- LaGaO2 (space group P21, no. 4), non-spin-polarized: r2SCAN meta-GGA density ρ 5.64 g/cm^3, cohesive energy E_c 5.73 eV/atom, density of states at the Fermi level 0.061 per eV per atom
- Ba2SrSn6 (space group P-31m, no. 162): r2SCAN meta-GGA density ρ 5.66 g/cm^3, formation energy with respect to competing phases 8 meV atom⁻¹, cohesive energy E_c 3.48 eV/atom, density of states at the Fermi level 0.06 per eV per atom
- Li2Cu2O3 (space group I4/mmm, no. 139): r2SCAN meta-GGA density ρ 4.99 g/cm^3, cohesive energy E_c 3.99 eV/atom, density of states at the Fermi level 0.117 per eV per atom
- Zr3Pt4Sb4 (space group P-43m, no. 215): r2SCAN meta-GGA density ρ 9.99 g/cm^3, formation energy with respect to competing phases 32 meV atom⁻¹, cohesive energy E_c 5.51 eV/atom
- Mg4BAsSe4 (space group P4/mmm): r2SCAN+rVV10 density ρ 4.24 g/cm^3, formation energy with respect to competing phases 131 meV atom⁻¹, cohesive energy E_c 3.82 eV/atom, density of states at the Fermi level 0.04 per eV per atom
- GeS4 (space group P1, no. 1), non-spin-polarized: r2SCAN+rVV10 density ρ 2.68 g/cm^3, cohesive energy E_c 3.49 eV/atom
- W5AuBi (space group I4/mmm, no. 139): r2SCAN meta-GGA density ρ 16.91 g/cm^3, formation energy with respect to competing phases 199 meV atom⁻¹, cohesive energy E_c 6.31 eV/atom, density of states at the Fermi level 0.63 per eV per atom
- HfAl4GeSb (space group P21/c, no. 14): r2SCAN meta-GGA density ρ 5.52 g/cm^3, formation energy with respect to competing phases 82 meV atom⁻¹, cohesive energy E_c 4.13 eV/atom, density of states at the Fermi level 0.20 per eV per atom
- NiSi2S5 (space group P63/mmc, no. 194): r2SCAN+rVV10 density ρ 2.98 g/cm^3, formation energy with respect to competing phases 296 meV atom⁻¹, cohesive energy E_c 4.14 eV/atom, density of states at the Fermi level 0.32 per eV per atom
- Mn2WO5 (space group C2/m): r2SCAN+U density ρ 6.01 g/cm^3, formation energy with respect to competing phases 89 meV atom⁻¹
- InHfPSe6 (space group P1, no. 1): r2SCAN+rVV10 density ρ 5.72 g/cm^3, formation energy with respect to competing phases 157 meV atom⁻¹, cohesive energy E_c 3.84 eV/atom
- Sn3O5Te (space group P2/m, no. 10): r2SCAN+rVV10 density ρ 6.66 g/cm^3, formation energy with respect to competing phases 39 meV atom⁻¹, cohesive energy E_c 4.64 eV/atom, density of states at the Fermi level 0.07 per eV per atom
- InRhVO6 (space group P-1, no. 2): r2SCAN meta-GGA density ρ 5.17 g/cm^3, formation energy with respect to competing phases 127 meV atom⁻¹, cohesive energy E_c 5.00 eV/atom
- Hf2S5 (space group Pbcn, no. 60): r2SCAN+rVV10 density ρ 7.02 g/cm^3, formation energy with respect to competing phases 218 meV atom⁻¹, cohesive energy E_c 5.46 eV/atom
- Ti5N4 (space group I4/m, no. 87): r2SCAN meta-GGA density ρ 5.19 g/cm^3, formation energy with respect to competing phases 13 meV atom⁻¹, cohesive energy E_c 6.54 eV/atom, density of states at the Fermi level 0.47 per eV per atom
- MnFe2CoPt4 (space group P4/mmm, no. 123): r2SCAN meta-GGA density ρ 14.95 g/cm^3, formation energy with respect to competing phases 22 meV atom⁻¹, cohesive energy E_c 5.40 eV/atom, density of states at the Fermi level 0.45 per eV per atom
- Li2Si2O5·10H2O (space group C2, no. 5): r2SCAN+rVV10 density ρ 1.89 g/cm^3, formation energy with respect to competing phases 23 meV atom⁻¹, cohesive energy E_c 4.08 eV/atom
- CrNiC (space group Pmm2, no. 25): r2SCAN meta-GGA density ρ 7.50 g/cm^3, formation energy with respect to competing phases 108 meV atom⁻¹, cohesive energy E_c 5.15 eV/atom, density of states at the Fermi level 0.60 per eV per atom
- W2FeSn (space group P-4m2, no. 115): r2SCAN meta-GGA density ρ 12.52 g/cm^3, formation energy with respect to competing phases 76 meV atom⁻¹, cohesive energy E_c 5.89 eV/atom
- LaGaBr6 (space group P2/c), no spin: r2SCAN+rVV10 density ρ 4.23 g/cm^3, cohesive energy E_c 3.55 eV/atom
- Nb3NiSi2 (space group Pmm2, no. 25): r2SCAN meta-GGA density ρ 7.24 g/cm^3, formation energy with respect to competing phases 99 meV atom⁻¹, cohesive energy E_c 6.16 eV/atom, density of states at the Fermi level 0.38 per eV per atom
- MnRu2Se5 (space group Cmc21, no. 36): r2SCAN+rVV10 density ρ 7.23 g/cm^3, formation energy with respect to competing phases 56 meV atom⁻¹, cohesive energy E_c 4.38 eV/atom
- HgGaAsPo (space group P3m1, no. 156): r2SCAN meta-GGA density ρ 7.71 g/cm^3, formation energy with respect to competing phases 162 meV atom⁻¹, cohesive energy E_c 2.18 eV/atom, density of states at the Fermi level 0.14 per eV per atom
- BaTi4Cu2 (space group P42/mnm, no. 136): r2SCAN meta-GGA density ρ 5.34 g/cm^3, formation energy with respect to competing phases 288 meV atom⁻¹, cohesive energy E_c 3.89 eV/atom, density of states at the Fermi level 0.42 per eV per atom
- Pt3Se2 (space group P-62m, no. 189): r2SCAN+rVV10 density ρ 13.17 g/cm^3, formation energy with respect to competing phases 265 meV atom⁻¹, cohesive energy E_c 4.82 eV/atom, density of states at the Fermi level 0.44 per eV per atom
- CoIrO3 (space group P-1, no. 2): r2SCAN+U density ρ 8.59 g/cm^3, formation energy with respect to competing phases 135 meV atom⁻¹
- SrMn3O4 (space group Pmmm, no. 47): r2SCAN+U density ρ 5.24 g/cm^3, formation energy with respect to competing phases 41 meV atom⁻¹
- Mg3Rh2Sb4 (space group R-3m, no. 166): r2SCAN+rVV10 density ρ 6.22 g/cm^3, formation energy with respect to competing phases 134 meV atom⁻¹, cohesive energy E_c 3.55 eV/atom, density of states at the Fermi level 0.54 per eV per atom
- NaBi2 (space group C2/m, no. 12): r2SCAN+rVV10 density ρ 7.35 g/cm^3, formation energy with respect to competing phases 45 meV atom⁻¹, cohesive energy E_c 2.29 eV/atom, density of states at the Fermi level 0.07 per eV per atom
- Hf2Te5 (space group C2/m, no. 12): r2SCAN+rVV10 density ρ 7.39 g/cm^3, formation energy with respect to competing phases 34 meV atom⁻¹, cohesive energy E_c 4.51 eV/atom, density of states at the Fermi level 0.03 per eV per atom
- In2HfTi2Mo4S14 (space group P312): DFT (PBEsol) density ρ 4.23 g/cm^3, formation energy with respect to competing phases 62 meV atom⁻¹, density of states at the Fermi level 0.27 per eV per atom
- Co7Ge (space group Im-3m, no. 229): r2SCAN meta-GGA density ρ 8.92 g/cm^3, cohesive energy E_c 4.63 eV/atom, density of states at the Fermi level 0.776 per eV per atom